Computed values

* diamond cubic Si in Fd-3m, Cu on Si's site, net spin 0 μB at charge -1 and 1 μB at charge -2: DD-r2SCAN (remark: the spin is unsure; such values missed their lab check) emission width at 0 K (hole capture at charge -2) 0.11 eV
* monoclinic HfO2 in P21/c, Tc on Hf's site, net spin 1 μB at charge +2 and 2 μB at charge +1: HISS (remark: such values missed their lab check) emission width at 0 K (electron capture at charge +2) 0.55 eV
* β-Si3N4 in P63/m, As on N's site, on the N site with 3 Si neighbours at a mean 1.73 Å, net spin 0 μB at charge +2 and 1 μB at charge +1: HSE06 (remark: one charge is never the lowest (negative U); such values missed their lab check) emission width at 0 K (electron capture at charge +2) 0.63 eV
* 4H-silicon carbide, mercury-for-silicon substitution (HgSi), at the h site of Si, total magnetic moment 3 μ_B for q = +1 and 2 μ_B for q = 0: r²SCAN (remark: such values missed their lab check) emission width at 0 K (electron capture at charge +1) 0.30 eV